{"formula": "Sr24Hf5SbO36 (11-20)", "sg": "#147", "xc": "r2SCAN", "surface formation energy [J/m2]": 0.81}
{"formula": "MgBe4Te5", "sg": "#119", "xc": "r2SCAN+rVV10", "bulk modulus [GPa]": 55}
{"formula": "BaLaAlO4", "sg": "#19", "xc": "r2SCAN+U, at the ground state's structure", "estimated energy of the trivalent cerium 5d state below the bottom of the conduction band [eV]": 0.77}
{"formula": "Be2GeSiAs4", "sg": "#82", "xc": "r2SCAN", "calculated minimum vertical gap between the valence and conduction bands [eV]": 1.41, "calculated band gap including spin-orbit coupling [eV]": 0.77}
{"formula": "Ba8Ga8O19", "sg": "C2/m", "xc": "HSE06", "heat of formation [eV atom⁻¹]": -2.25}
{"formula": "CuNi7S16", "sg": "#2", "xc": "HSEsol", "remark": "the magnetic order is undecided", "total magnetic moment per atom [Bohr magnetons per atom]": 0.04}
{"formula": "Sr2MnZrO6", "sg": "#225", "xc": "r2SCAN+U", "total magnetic moment per atom [Bohr magnetons per atom]": 0.00}
{"formula": "ZnIn2SnP4", "sg": "I-42m", "xc": "HSE06+D3", "heat of formation [eV atom⁻¹]": -0.26}
{"formula": "Bi3W2SbO12", "sg": "#1", "xc": "r2SCAN+rVV10", "V/N [Å^3/atom]": 13.4}
{"formula": "GeAs4Se8", "sg": "F-43m", "xc": "DD-r2SCANH with spin-orbit coupling", "DD-r2SCANH minimum direct gap minus fundamental gap [eV]": 0.56}
{"formula": "Ti3Si2 (211)", "sg": "#127", "xc": "BEEF-vdW, on RPBE's structures", "E_ads(H) from BEEF-vdW [eV]": -1.14}
{"formula": "Mn2CoB2", "sg": "#127", "xc": "r2SCAN", "mass per unit volume [g/cm^3]": 6.97, "energy above the convex hull of competing phases [meV per atom]": 9, "cohesive energy of the solid [eV atom⁻¹]": 5.12, "density of states at the Fermi level [per eV per atom]": 0.34}
{"formula": "Sb4Te3", "sg": "#166", "xc": "r2SCAN+D4", "Wulff shape elongation": 1, "Wulff shape flatness": 2.85, "dominant facet family's share of the equilibrium crystal shape (ECS) area [%]": 56, "weighted surface energy of the Wulff shape [J/m2]": 0.26, "formation energy of a 5 nm nanoparticle [eV atom⁻¹]": -0.007, "sphericity of the Wulff shape": 0.76}
{"formula": "Cd15Be8ZrO24", "sg": "#1", "xc": "r2SCAN", "mass per unit volume [g/cm^3]": 6.36, "energy above the convex hull of competing phases [meV per atom]": 121, "cohesive energy of the solid [eV atom⁻¹]": 4.35, "density of states at the Fermi level [per eV per atom]": 0.06}
{"formula": "MnNb3S6", "sg": "#182", "xc": "r2SCAN", "total magnetic moment per atom [Bohr magnetons per atom]": 0.43}
{"formula": "Ra3SiO", "sg": "#62", "xc": "HSE06", "calculated minimum vertical gap between the valence and conduction bands [eV]": 0.79, "mass per unit volume [g/cm^3]": 7.07, "energy above the convex hull of competing phases [meV per atom]": 76}
{"formula": "LaAgTiO4", "sg": "P4/nmm", "xc": "G₀W₀@r2SCAN (with r2SCAN's spin-orbit coupling added)", "calculated direct QP gap (G₀W₀+SOC) [eV]": 3.54, "smallest vertical gap minus band gap by single-shot GW including spin-orbit effects [eV]": 0.38}
{"formula": "SrPd3Bi2", "sg": "#12", "xc": "r2SCAN", "bulk modulus [GPa]": 80}
{"formula": "Cd2Ga2Se5", "sg": "#160", "xc": "r2SCAN+rVV10", "mass per unit volume [g/cm^3]": 5.56, "energy above the convex hull of competing phases [meV per atom]": 184, "cohesive energy of the solid [eV atom⁻¹]": 3.02, "density of states at the Fermi level [per eV per atom]": 0.15}
{"formula": "Co2SbO6", "sg": "#162", "xc": "r2SCAN+rVV10", "max. atomic moment [μ_B]": 0.30, "saturation magnetisation μ_0M_s [T]": 0.14, "absolute DOS spin polarization at E_F [%]": 100, "energy gain of the FM state over the most stable alternative spin configuration [meV per magnetic atom]": 10}
{"formula": "Bi4InTe7", "sg": "P-3m1", "xc": "PBEsol", "bulk modulus [GPa]": 37}
{"formula": "Co4Ni", "sg": "#87", "xc": "r2SCAN", "V/N [Å^3/atom]": 10.7}
{"formula": "Cd2Ge2SbAs3", "sg": "#5", "xc": "derived from HSE06, and from the study of doping limits (r2SCAN+rVV10, against HSE06's band edges)", "doping-limit window width [eV]": 1.10}
{"formula": "Y3SiN2", "sg": "#194", "xc": "LDA", "V/N [Å^3/atom]": 16.7}